MACE-MPA-0 (machine-learned potential) predicts that Fe2Ni5 (R-3m) has a Voigt–Reuss–Hill shear modulus of 80.74 GPa, a Young's modulus (Voigt–Reuss–Hill average) of 211.8 GPa, a C11 of 314.1 GPa, a C12 of 127.2 GPa, a C13 of 107.7 GPa and a C33 of 376.4 GPa.